Computed values

With PW91, we obtain for HfNb3N4 (C2/c) (remark: doubtful: it includes the strain energy of another functional's geometry) a total energy with respect to the Imm2-ordered phase of -5.957 meV per atom.
Calculations on Sn3SSeTe (C2, monoclinic) (ordered C2 structure with 71% unlike-atom pairs) with B3LYP (remark: doubtful: it includes the strain energy of another functional's geometry) yield a total energy with respect to the Imm2-ordered phase of -2.840 meV per atom.
With PET-OMat-S+D3(BJ) (machine-learned potential), we obtain for Ga2AlP3 (Cc) a total energy with respect to the Imm2-ordered phase of 0.050 meV per atom.
With MACE-MPA-0 (machine-learned potential), we obtain for GaAl2Sb3 (Cm) (Cm order) a total energy with respect to the Imm2-ordered phase of 0.186 meV per atom.
With MS2, we obtain for W2VTiN2 (C2221, orthorhombic) (remark: doubtful: it includes the strain energy of another functional's geometry) a total energy with respect to the Imm2-ordered phase of -4.197 meV per atom.
Calculations on Al2YLuO6 (Pmma, orthorhombic) (ordered Pmma structure with 33% unlike-atom pairs) with GGA-PBE yield a total energy with respect to the Imm2-ordered phase of 1.336 meV per atom.
With GGA-PBEsol, we obtain for ordered Ba0.5Sr0.5PbO3 (Pmma, orthorhombic) (ordered Pmma structure with 33% unlike-atom pairs) a total energy with respect to the Imm2-ordered phase of 2.733 meV per atom.
With PET-OMAD-S (machine-learned potential), we obtain for Pb3S2Se (Cmcm, orthorhombic) (remark: doubtful) a total energy with respect to the Imm2-ordered phase of -0.827 meV per atom.
Calculations on GaIn2N3 (Cm, monoclinic) with LDA (remark: doubtful: it includes the strain energy of another functional's geometry) yield a total energy with respect to the Imm2-ordered phase of 12.00 meV per atom.
With SCAN, we obtain for Ta3NbN4 (Pmm2) (remark: doubtful: it includes the strain energy of another functional's geometry) a total energy with respect to the Imm2-ordered phase of 0.449 meV per atom.
Calculations on Al3P2As (Cc) with PBE0 (remark: doubtful: it includes the strain energy of another functional's geometry) yield a total energy with respect to the Imm2-ordered phase of -0.343 meV per atom.
With PBEsol+D3(BJ), we obtain for GaIn2As3 (Cm, monoclinic) (Cm configuration) a total energy with respect to the Imm2-ordered phase of 6.351 meV per atom.
Calculations on Al2GaP3 (Cc, monoclinic) with GGA-PBEsol (remark: doubtful: it includes the strain energy of another functional's geometry) yield a total energy with respect to the Imm2-ordered phase of -0.034 meV per atom.
Calculations on Ga2AlN3 (Cm) with MACE-MPA-0 (machine-learned potential) yield a total energy with respect to the Imm2-ordered phase of 2.176 meV per atom.
Calculations on Zn2CdSe3 (Cm, monoclinic) (Cm configuration) with PET-MAD-S 1.6 (machine-learned potential) yield a total energy with respect to the Imm2-ordered phase of 9.532 meV per atom.
Calculations on InGaAlP3 (C222) with LDA (remark: doubtful: it includes the strain energy of another functional's geometry) yield a total energy with respect to the Imm2-ordered phase of 0.561 meV per atom.
Calculations on In2Ga2AlN5 (C222) with GGA-PBE yield a total energy with respect to the Imm2-ordered phase of -0.248 meV per atom.
Calculations on GaIn2P3 (Cm, monoclinic) (Cm configuration) with PBE+D3 (remark: doubtful: it includes the strain energy of another functional's geometry) yield a total energy with respect to the Imm2-ordered phase of 5.698 meV per atom.
Calculations on ordered Sc0.6In0.2Al0.2N (C2/m, monoclinic) with WC (remark: doubtful: it includes the strain energy of another functional's geometry) yield a total energy with respect to the Imm2-ordered phase of -15.02 meV per atom.
Calculations on VNbTiN3 (C2/c, monoclinic) with revTPSS (remark: doubtful: it includes the strain energy of another functional's geometry) yield a total energy with respect to the Imm2-ordered phase of 8.963 meV per atom.
Calculations on Cd3SSe2 (Cc, monoclinic) with Stillinger-Weber (force field) yield a total energy with respect to the Imm2-ordered phase of -0.125 meV per atom.
With GGA-PBE, we obtain for ordered Sr0.5Ca0.5SnO3 (Pmma, orthorhombic) (ordered Pmma structure with 67% unlike-atom pairs) (remark: doubtful: it includes the strain energy of another functional's geometry) a total energy with respect to the Imm2-ordered phase of 4.300 meV per atom.
With r²SCAN+rVV10, we obtain for ordered Sn0.25Ge0.5Si0.25O2 (Pmmm, orthorhombic) (remark: doubtful: it includes the strain energy of another functional's geometry) a total energy with respect to the Imm2-ordered phase of 11.07 meV per atom.
With revPBE, we obtain for Ga3PAs2 (Cm) a total energy with respect to the Imm2-ordered phase of 1.823 meV per atom.